We ran r²SCAN + Boltzmann transport with a constant mean free path on ScAgGe (scandium silver germanide) (P$\bar{6}$2m, #189) (r²SCAN geometry) (remark: not checked against measurements) and found that its transverse orbital magnetoresistance Δρ/ρ (averaged over three axes, with field times mean free path at 100 T nm) is 2.9 %, its transverse orbital magnetoresistance Δρ/ρ (averaged over three axes, with field times mean free path at 1000 T nm) is 120 %, its longitudinal orbital magnetoresistance Δρ/ρ (averaged over three axes, with field times mean free path at 100 T nm) is 1.1 % and its longitudinal orbital magnetoresistance Δρ/ρ (averaged over three axes, with field times mean free path at 1000 T nm) is 22 %.

When Bi9I2 (P21/m) (r2SCAN structure, axes b < a < c) is calculated with r²SCAN with spin–orbit coupling + Boltzmann transport with a constant mean free path (remark: not checked against measurements; without dispersion, so weakly bound layers or chains may lie too far apart), the transverse orbital magnetoresistance Δρ/ρ (averaged over three axes, with field times mean free path at 100 T nm) is 3.6 %, the transverse orbital magnetoresistance Δρ/ρ (averaged over three axes, with field times mean free path at 1000 T nm) is 100 %, the longitudinal orbital magnetoresistance Δρ/ρ (averaged over three axes, with field times mean free path at 100 T nm) is 2.6 % and the longitudinal orbital magnetoresistance Δρ/ρ (averaged over three axes, with field times mean free path at 1000 T nm) is 51 %.

When the Li-Au-Sn compound Li$_2$AuSn (F$\bar{4}$3m, #216) (r²SCAN geometry) is calculated with HSE06 + Boltzmann transport with a constant mean free path (remark: not checked against measurements), the transverse orbital magnetoresistance Δρ/ρ (averaged over three axes, with field times mean free path at 100 T nm) is 0.65 %, the transverse orbital magnetoresistance Δρ/ρ (averaged over three axes, with field times mean free path at 1000 T nm) is 22 %, the longitudinal orbital magnetoresistance Δρ/ρ (averaged over three axes, with field times mean free path at 100 T nm) is 0.66 % and the longitudinal orbital magnetoresistance Δρ/ρ (averaged over three axes, with field times mean free path at 1000 T nm) is 18 %.

When Na$_2$Ca$_2$Ta$_3$O$_{10}$ (sodium calcium tantalum oxide) (I4/mmm, #139) (r²SCAN geometry) is calculated with LAK + Boltzmann transport with a constant mean free path (remark: not checked against measurements), the transverse orbital magnetoresistance Δρ/ρ (averaged over three axes, with field times mean free path at 100 T nm) is 1.0 %, the transverse orbital magnetoresistance Δρ/ρ (averaged over three axes, with field times mean free path at 1000 T nm) is 64 %, the longitudinal orbital magnetoresistance Δρ/ρ (averaged over three axes, with field times mean free path at 100 T nm) is 0.39 % and the longitudinal orbital magnetoresistance Δρ/ρ (averaged over three axes, with field times mean free path at 1000 T nm) is 5.1 %.

We ran r²SCAN with spin–orbit coupling + Boltzmann transport with a constant mean free path on HfOsGe (hafnium osmium germanide) (P$\bar{6}$2m, #189) (r²SCAN geometry) (remark: not checked against measurements) and found that its transverse orbital magnetoresistance Δρ/ρ (averaged over three axes, with field times mean free path at 100 T nm) is 1.9 %, its transverse orbital magnetoresistance Δρ/ρ (averaged over three axes, with field times mean free path at 1000 T nm) is 55 %, its longitudinal orbital magnetoresistance Δρ/ρ (averaged over three axes, with field times mean free path at 100 T nm) is 0.86 % and its longitudinal orbital magnetoresistance Δρ/ρ (averaged over three axes, with field times mean free path at 1000 T nm) is 16 %.

We ran HSE06 + Boltzmann transport with a constant mean free path on hexagonal close-packed Ru (r²SCAN geometry) (remark: not checked against measurements) and found that its transverse orbital magnetoresistance Δρ/ρ (averaged over three axes, with field times mean free path at 100 T nm) is 0.44 %, its transverse orbital magnetoresistance Δρ/ρ (averaged over three axes, with field times mean free path at 1000 T nm) is 15 %, its longitudinal orbital magnetoresistance Δρ/ρ (averaged over three axes, with field times mean free path at 100 T nm) is 0.097 % and its longitudinal orbital magnetoresistance Δρ/ρ (averaged over three axes, with field times mean free path at 1000 T nm) is 2.9 %.

When La$_3$B$_2$N$_4$ (Immm, #71) (r²SCAN geometry, a < b < c setting) is calculated with LAK + Boltzmann transport with a constant mean free path (remark: not checked against measurements), the transverse orbital magnetoresistance Δρ/ρ (averaged over three axes, with field times mean free path at 100 T nm) is 0.35 %, the transverse orbital magnetoresistance Δρ/ρ (averaged over three axes, with field times mean free path at 1000 T nm) is 16 %, the longitudinal orbital magnetoresistance Δρ/ρ (averaged over three axes, with field times mean free path at 100 T nm) is 0.089 % and the longitudinal orbital magnetoresistance Δρ/ρ (averaged over three axes, with field times mean free path at 1000 T nm) is 5.2 %.

We ran r²SCAN with spin–orbit coupling + Boltzmann transport with a constant mean free path on PbNbS2 (P63/mmc) (r2SCAN structure) (remark: not checked against measurements) and found that its transverse orbital magnetoresistance Δρ/ρ (averaged over three axes, with field times mean free path at 100 T nm) is 3.2 %, its transverse orbital magnetoresistance Δρ/ρ (averaged over three axes, with field times mean free path at 1000 T nm) is 51 %, its longitudinal orbital magnetoresistance Δρ/ρ (averaged over three axes, with field times mean free path at 100 T nm) is 0.25 % and its longitudinal orbital magnetoresistance Δρ/ρ (averaged over three axes, with field times mean free path at 1000 T nm) is 1.9 %.

When half-Heusler MgCuSb (r²SCAN geometry) is calculated with LAK + Boltzmann transport with a constant mean free path (remark: not checked against measurements), the transverse orbital magnetoresistance Δρ/ρ (averaged over three axes, with field times mean free path at 100 T nm) is 2.2 %, the transverse orbital magnetoresistance Δρ/ρ (averaged over three axes, with field times mean free path at 1000 T nm) is 89 %, the longitudinal orbital magnetoresistance Δρ/ρ (averaged over three axes, with field times mean free path at 100 T nm) is 1.4 % and the longitudinal orbital magnetoresistance Δρ/ρ (averaged over three axes, with field times mean free path at 1000 T nm) is 22 %.

When Ru$_9$Zn$_7$Sb$_8$ (ruthenium zinc antimonide) (Fm$\bar{3}$m, #225) (r²SCAN geometry) is calculated with r²SCAN + Boltzmann transport with a constant mean free path (remark: not checked against measurements), the transverse orbital magnetoresistance Δρ/ρ (averaged over three axes, with field times mean free path at 100 T nm) is 2.1 %, the transverse orbital magnetoresistance Δρ/ρ (averaged over three axes, with field times mean free path at 1000 T nm) is 72 %, the longitudinal orbital magnetoresistance Δρ/ρ (averaged over three axes, with field times mean free path at 100 T nm) is 1.5 % and the longitudinal orbital magnetoresistance Δρ/ρ (averaged over three axes, with field times mean free path at 1000 T nm) is 33 %.

We ran PBEsol + Boltzmann transport with a constant mean free path on Y$_2$B$_3$C$_2$ (Cmmm, #65) (structure optimized with r2SCAN, axes chosen so that b > c > a) (remark: not checked against measurements) and found that its transverse orbital magnetoresistance Δρ/ρ (averaged over three axes, with field times mean free path at 100 T nm) is 0.88 %, its transverse orbital magnetoresistance Δρ/ρ (averaged over three axes, with field times mean free path at 1000 T nm) is 31 %, its longitudinal orbital magnetoresistance Δρ/ρ (averaged over three axes, with field times mean free path at 100 T nm) is 0.51 % and its longitudinal orbital magnetoresistance Δρ/ρ (averaged over three axes, with field times mean free path at 1000 T nm) is 13 %.

We ran PBEsol + Boltzmann transport with a constant mean free path on BaPtAs (P213) (r2SCAN structure) (remark: not checked against measurements; without dispersion, so weakly bound layers or chains may lie too far apart) and found that its transverse orbital magnetoresistance Δρ/ρ (averaged over three axes, with field times mean free path at 100 T nm) is 3.0 %, its transverse orbital magnetoresistance Δρ/ρ (averaged over three axes, with field times mean free path at 1000 T nm) is 160 %, its longitudinal orbital magnetoresistance Δρ/ρ (averaged over three axes, with field times mean free path at 100 T nm) is 0.38 % and its longitudinal orbital magnetoresistance Δρ/ρ (averaged over three axes, with field times mean free path at 1000 T nm) is 5.5 %.